Simulation summary

Task: estimate the optB88-vdW//r2SCAN+rVV10 result for Mo(CO)6 adsorbed on a full inhibitor layer of benzotriazole (bound by benzotriazole → C6H5N3*; 2.0 per nm²), less one molecule per cell, on bare Mo(110) (1.54 nm² cell) (remark: not checked against measurements; the adsorbed molecule has taken so much charge that it has all but reacted).
Answer: non-dissociative adsorption energy (negative if bound) -4.56 eV

Task: estimate the RPBE//r2SCAN+rVV10 result for bis(cyclopentadienyl)dimethylhafnium adsorbed on TiN(100) (clean surface) (supercell area of 1.16 nm²) (remark: not checked against measurements).
Answer: non-dissociative adsorption energy (negative if bound) 0.45 eV